interstitial H near the interfaces of the HfO$_{2}$/SiO$_{2}$ stack on Si(110), 0.1 Å into the amorphous SiO2 from interface 3, the second interface of SiO2 with HfO2, bonded to 1 O at charge +1, bonded to 2 Hf at charge -1; HSE06 (remark: one site in one model; this method missed its lab check); Fermi contact coupling of 1H at the atom carrying the most spin, charge state 0 1406.7 MHz
H-free amorphous silicon oxycarbide (9% C) with one extra K atom, Fermi level at mid-gap; r2SCAN+rVV10 on r2SCAN geometries (remark: not checked against measurements; the glass is a bond-switching model); q of the most stable charge state 1 e
the gas-phase reaction Ru(hfac)2(CO)2 → Ru(hfac)2(CO) + CO, hfac: hexafluoroacetylacetonato; a collision-limit estimate on ωB97M-V//PBE0-D3(BJ) (remark: not checked against measurements); common logarithm of an upper bound on the high-pressure-limit rate constant in s⁻¹ at 200 °C -0.1; common logarithm of an upper bound on the high-pressure-limit rate constant in s⁻¹ at 300 °C 3.0; common logarithm of an upper bound on the high-pressure-limit rate constant in s⁻¹ at 400 °C 5.2
low-cristobalite SiO$_{2}$(101) carrying 4.9 surface-bound Cl per nm², reaction Ru(tmm)(CO)3 → Ru(tmm)(CO)2* + CO (Ru(tmm)(CO)3 = tricarbonyl(trimethylenemethane)ruthenium), 1.63 nm² cell; HSE06-D3(BJ)//r2SCAN+rVV10 (remark: not checked against measurements); adsorbed-product state energy with respect to the isolated reactants 1.07 eV; reaction energy between isolated reactants and isolated products 1.24 eV; ΔE$_{des}$ (gaseous product) 0.16 eV
hexagonal lanthanum(III) oxide (space group P$\bar{3}$m1), La-site Mn (Mn$_{\mathrm{La}}$), net spin 2 μB at charge +4 and 1 μB at charge +3; r²SCAN (remark: the spin is unsure; may be a broken-symmetry spin state; one charge would lose its carrier to a band; such values missed their lab check); ħω_eff, charge state q = +4, along the +4/+3 configuration coordinate 13 meV; Franck–Condon shift d$_{FC}$ in charge state +3, from the geometry of charge state +4 0.65 eV; S$_{HR}$ in charge state +3, from the geometry of charge state +4 25; ħω_eff, charge state q = +3, along the +4/+3 configuration coordinate 17 meV; spectral width of the emission at T = 0 K (e⁻ capture, initial q = +4) 0.38 eV
Σ15 (5-12)[11-2] symmetric tilt grain boundary in fcc Cu; PBEsol (remark: the same calculation in r2SCAN missed its lab check); specific grain boundary energy 0.988 J/m2
fluorine incorporated in place of oxygen in an amorphous oxide of In, Ga and Zn in the atomic ratio 3:1:1, charge +1, as a fluoride ion, with F bonded to Zn at 2.03 Å, In at 2.18 Å, Zn at 2.29 Å; r²SCAN (remark: a learned potential made the glass); highest harmonic wavenumber of the defect with the host atoms frozen 366 1/cm; Bader partial charge on that fluorine -0.79 e
dissociative ionization of gaseous Ru(CO)(PH$_{3}$) by electron impact to give Ru(PH$_{3}$) + CO⁺ + 2 e⁻; ωB97M-V//ωB97X-D3(BJ) (remark: not checked against measurements; a ground state's spin is unsure; a species has a lower, rearranged form); thermodynamic threshold energy at 0 K 16.08 eV
thermal ALD Ru on Ru(0001), pulse sequence Ru(Cp)2 → N$_{2}$O, doses: 10 Pa for 2 s then 100 Pa for 10 s, with 5 s purges; a mean-field microkinetic model on r2SCAN+rVV10//rev-vdW-DF2 (worse than guessing on published processes) (remark: this model missed its lab check; the model has no sink for the precursor's carbon, so any that stays limits growth; no growth of Ru, with solid C favoured; that may be false, as this functional puts deposition too far uphill; the cycles swing, perhaps falsely, and their mean is taken); net Ru GPC at 300 °C 0.045 atoms/nm²
gas-phase silylation Pt(MeCp)(CH3)3 + SiH2Cl2 → Pt(SiHCl2)(MeCp)(CH3)2 + CH4; PW6B95-D3(BJ) on a saddle from the learned potential OrbMol-v2 (remark: not checked against measurements; DFT didn't confirm this saddle); relative electronic energy of the singlet TS for step 1 of 2 (separated reactants taken as zero) 118.6 kJ/mol
amorphous Al$_{2}$O$_{3}$ with 7.2 OH per 100 Å² of surface, reaction O-[C4H12NSi]* + Mo(NtBu)2(NMe2)2 → O-Mo(NtBu)2(NMe2)* + [C4H12NSi]NMe2 (Mo(NtBu)2(NMe2)2 = bis(tert-butylimido)bis(dimethylamido)molybdenum) at a full inhibitor layer of bis(dimethylamino)dimethylsilane (bound by SiMe2(NMe2)2 + H* → SiC4H12N* + C2H7N; 1.8 per nm²), less one molecule per cell,, 1.11 nm² cell; ωB97M-V//r2SCAN+rVV10 (remark: not checked against measurements; an unconfirmed saddle; crowded by its periodic images; one patch of a glass that a learned potential made; other bonds change too; the slab has a lower form); reaction barrier from the adsorbed state 1.47 eV
bare TiN(100) surface, Cl atom (bonded to Ti of the surface; one of 2 alike) of the adsorbed product of the step MoO2Cl* → MoO2* + Cl* (earlier: MoO2Cl2 dissociates at its bond to Cl), coverage 0.86 per nm²; RPBE ΔSCF on r2SCAN+rVV10 geometries (remark: not checked against measurements; the product may have lower forms); Cl 2p3/2 binding energy shift relative to Cl bonded to Mo in gas-phase MoO$_{2}$Cl$_{2}$ (work function of the adsorbate-free surface added) -5.86 eV
amorphous Si3N4 with 4.3 NH2 and 4.3 NH per nm², carrying the product of Mo(C6H6)2 → Mo(C6H6)* + C6H6, reaction Mo(C6H6)* + H2 → MoH(C6H6·H)*, 1.16 nm² cell, gas at 10 Pa; transition-state theory on rev-vdW-DF2//r2SCAN+rVV10 (remark: not checked against measurements; a lower path may exist; includes a rearrangement of the surface; its edge-sharing tetrahedra may be unusually reactive; one patch of a glass that a learned potential made; the adsorbed molecule has a nearly broken bond; the precursor's own reaction is doubtful; the slab has a lower form; with estimated vibrations); Arrhenius activation energy of the reaction from the adsorbed state at 250 °C 0.89 eV; log10 k$_{fwd}$ (k$_{fwd}$ in s⁻¹, adsorbed reactant) at 250 °C 4.1; log10 of the forward rate per site in s⁻¹ at 250 °C, ignoring the reverse reaction -6.0
O solute atom in the [001]-tilt Σ5 (210) symmetric grain boundary of bcc W, one solute atom per 0.90 nm²; RPBE (remark: only its sign in r2SCAN was checked against measurements); Δ(2γ_int) per solute atom in the Rice-Wang model, solute in the as-cleaved position (negative = embrittling) -2.26 eV
iridium (space group Fm$\bar{3}$m), free-standing 0.92 nm diameter [111] nanowire, 31 atoms per repeat; r²SCAN; fractional coordination loss 1 − ⟨Z⟩/Z$_{bulk}$ of the ideal cut (neighbors within 3.27 Å) 29 %; undercoordinated atom fraction (as cut, before relaxation) 77 %
Si adatom on the C49 ZrSi$_{2}$(001) slab ending in a mixed Si–Zr layer, ideal cut; r²SCAN (remark: not checked against measurements; a lower path may exist; uses lower magnetic states in which it wasn't relaxed; this ideal face wouldn't be stable in equilibrium); harmonic TST attempt frequency for the hop across [100] 44 THz; magnitude of the imaginary mode frequency at the saddle point for the hop across [100] 2.8 THz
interstitial palladium within the layer of free-standing single-layer 2H-MoS$_{2}$; HSE06 (remark: the same atoms are lower as another defect; such values missed their lab check); ε(+1/+2) − E$_{v}$ -0.09 eV; E$_{c}$ − ε(+1/+2) 2.31 eV; vacuum-aligned ε(+2/+1) -6.47 eV; ε(0/+1) − E$_{v}$ 0.77 eV; E$_{c}$ − ε(0/+1) 1.45 eV; vacuum-aligned ε(+1/0) -5.60 eV
interstitial H at the coincidence interface of Pnma NiSi(010) with Ta-terminated WC-type TaN(0001), one solute atom per 1.42 nm², matched at 5:19 surface cells, rotated by 7.4°, TaN strained by 3.5% and -3%; PBEsol (remark: the same calculation in r2SCAN missed its lab check; an idealized interface, with no sites tried inside the TaN; the conductor would break within itself first); Rice-Wang embrittlement energy per solute atom, signed negative for embrittlers and positive for cohesion enhancers, solute ending up on the TaN fracture surface -1.11 eV
Ce-substituted Hf$_{0.5}$Zr$_{0.5}$O$_{2}$ with the tetragonal P42/nmc structure and an Ce cation fraction of 12.5%, clamped to the polar phase's (001) plane at -2% biaxial strain, in its own lowest orientation, one quasi-random Hf14Zr14Ce4O64 cell; LDA (remark: not checked against measurements); smallest of the three pseudocubic lattice parameters 4.949 Å; middle pseudocubic lattice parameter 5.125 Å; longest pseudocubic lattice constant 5.151 Å
Al$_{4}$Ca (space group I4/mmm), r2SCAN structure; LAK; ρλ along the a axis at constant λ 15.8 ×10⁻¹⁶ Ω m²; resistivity–mean free path product for transport along c, constant-λ approximation 38.1 ×10⁻¹⁶ Ω m²; ρλ product (constant mean free path, from the direction-averaged conductivity) 19.6 ×10⁻¹⁶ Ω m²
c-boron nitride, Ru interstitial (Ru$_{\mathrm{i}}$); DD-RSH-CAM (remark: a lower state may be missing; not converged with the cell's size; less sure for a partly filled d or f shell; a charge may not be stable; this method missed its lab check); ε(0/+1) − E$_{v}$ 4.15 eV; E$_{c}$ − ε(0/+1) 2.39 eV
a-InGaZnO$_{4}$ at a low density of 5.24 g/cm³, In atom (bonded to 4 O; 2.72 Å from the defect) at an O vacancy holding two H (charge 0; as two H on metals; the missing O was bonded to 1 In, 1 Ga and 1 Zn; nearest metals Ga at 1.7 Å, Zn at 1.8 Å, In at 2.7 Å, Zn at 2.8 Å and In at 3.5 Å); r²SCAN (remark: such values missed their lab check, which had only other elements; a learned potential made the glass); ¹¹⁵In C_Q 500 MHz; η (EFG) 0.30
the gas-phase dissociative ionization e⁻ + Ge(NHMe)(NEtMe) → Ge(NEtMe) + NHMe⁺ (rearranged) + 2 e⁻; r2SCAN-D4//ωB97X-D3(BJ) (remark: not checked against measurements); thermodynamic threshold energy at 0 K 9.28 eV
a-InGaZnO (In:Ga:Zn = 2:1:2), In atom (bonded to 5 O; 3.59 Å from the defect) at an O vacancy holding one H (charge +1; as H on metal; the missing O was bonded to 1 In, 1 Ga and 1 Zn; nearest metals Ga at 1.8 Å, Zn at 1.9 Å, In at 2.2 Å, In at 3.5 Å and Ga at 3.5 Å); r²SCAN (remark: such values missed their lab check, which had only other elements; a learned potential made the glass); ¹¹⁵In C_Q -161 MHz; η (EFG) 0.88